According to r2SCAN, HfFe6Be6 (space group Immm) has an average volume per atom of 10.5 Å^3/atom.

According to r2SCAN, LaCoRuSi2 (space group #119) has an average volume per atom of 17.0 Å^3/atom.